First-principles data

When Sr3HfMn2O9 (space group P4mm) (-1.5% biaxial strain in the (001) plane) is calculated with HSE06 hybrid DFT, the largest single-site spin moment (m<sub>max</sub>) is 2.849 μ_B.